{"compound": "AgIn", "space_group": "#123", "system": "(001) plane strained biaxially by +2.4%", "method": "DFT-LDA", "strain perpendicular to the (001) plane [%]": -2.833}
{"compound": "MnFe₂Ni₉", "space_group": "#123", "system": "(001) plane strained biaxially by -0.8%", "method": "DFT (PBEsol)", "strain perpendicular to the (001) plane [%]": 0.922}
{"compound": "Hg₂STe", "space_group": "#115", "system": "(001) plane strained biaxially by -1%", "method": "r2SCAN meta-GGA", "strain perpendicular to the (001) plane [%]": 1.461}
{"compound": "rutile-type zirconium oxide", "system": "(001) plane strained biaxially by +2.4%", "method": "DFT (PBEsol)", "strain perpendicular to the (001) plane [%]": -1.428}
{"compound": "YBaCuFeO5", "space_group": "P4mm", "system": "+2.4% biaxial strain in the (001) plane", "method": "DFT (PBEsol)", "strain perpendicular to the (001) plane [%]": -2.349}
{"compound": "ZnHgI₄", "space_group": "#115", "system": "(001) plane strained biaxially by -2.4%", "method": "PBE+D3(BJ)", "strain perpendicular to the (001) plane [%]": 2.718}
{"compound": "tetragonal hafnium dioxide", "system": "(001) plane strained biaxially by +3%", "method": "DFT (PBEsol)", "strain perpendicular to the (001) plane [%]": -1.033}
{"compound": "LiGdOS", "space_group": "#129", "system": "(001) plane strained biaxially by -0.5%", "method": "DFT (PBE)", "strain perpendicular to the (001) plane [%]": 0.358}
{"compound": "BaSrHf₂O₆", "space_group": "#123", "system": "(001) plane strained biaxially by -1%", "method": "DFT (PBE)", "strain perpendicular to the (001) plane [%]": 0.474}
{"compound": "ThIr2Si2", "space_group": "P4/nmm", "system": "+1.5% biaxial strain in the (001) plane", "method": "r2SCAN meta-GGA", "strain perpendicular to the (001) plane [%]": -1.448}
{"compound": "chalcopyrite copper gallium selenide", "system": "(001) plane strained biaxially by -0.75%", "method": "DFT-LDA", "strain perpendicular to the (001) plane [%]": 0.923}
{"compound": "LaCuOSe (lanthanum copper oxyselenide)", "space_group": "#129", "system": "(001) plane strained biaxially by -2.4%", "method": "DFT (PBEsol)", "strain perpendicular to the (001) plane [%]": 2.888}
{"compound": "Cs2SnPbCl6", "space_group": "P4/mmm", "system": "-1% biaxial strain in the (001) plane", "method": "DFT (PBEsol)", "strain perpendicular to the (001) plane [%]": 0.302}
{"compound": "KInSe2", "space_group": "I-42d", "system": "+2% biaxial strain in the (001) plane", "method": "DFT (PBE)", "strain perpendicular to the (001) plane [%]": -3.715}
{"compound": "BaSrCa₂Ti₄O₁₂", "space_group": "#139", "system": "(001) plane strained biaxially by +1%", "method": "DFT (PBE)", "strain perpendicular to the (001) plane [%]": -0.607}
{"compound": "rutile iridium dioxide", "system": "(001) plane strained biaxially by -2.25%", "method": "DFT (PBEsol)", "strain perpendicular to the (001) plane [%]": 1.466}
{"compound": "ZnSe (zinc(II) selenide)", "system": "(001) plane strained biaxially by -0.5%", "method": "DFT (PBE)", "remark": "doubtful", "strain perpendicular to the (001) plane [%]": 0.573}
{"compound": "LaCo₂B₂", "space_group": "#139", "system": "(001) plane strained biaxially by +1.6%", "method": "r2SCAN meta-GGA", "strain perpendicular to the (001) plane [%]": -1.221}
{"compound": "SrCu₂O₂", "space_group": "#141", "system": "(001) plane strained biaxially by +0.8%", "method": "DFT (PBE)", "strain perpendicular to the (001) plane [%]": -0.565}
{"compound": "ZrGeSi₂O₈", "space_group": "#82", "system": "(001) plane strained biaxially by -0.75%", "method": "DFT (PBEsol)", "strain perpendicular to the (001) plane [%]": 0.999}
{"compound": "MgFeO₂", "space_group": "#47", "system": "(001) plane strained biaxially by -0.5%", "method": "DFT (PBE)", "strain perpendicular to the (001) plane [%]": 0.459}
{"compound": "Pb₃ZrTi₂O₉", "space_group": "#99", "system": "(001) plane strained biaxially by -1%", "method": "DFT (PBEsol)", "strain perpendicular to the (001) plane [%]": 2.146}
{"compound": "HfZrCu₂Si₄", "space_group": "#99", "system": "(001) plane strained biaxially by -1%", "method": "DFT (PBE)", "strain perpendicular to the (001) plane [%]": 0.980}
{"compound": "SrCuO2", "space_group": "Cmcm", "system": "-1% biaxial strain in the (001) plane", "method": "DFT (PBE)", "remark": "doubtful", "strain perpendicular to the (001) plane [%]": 0.575}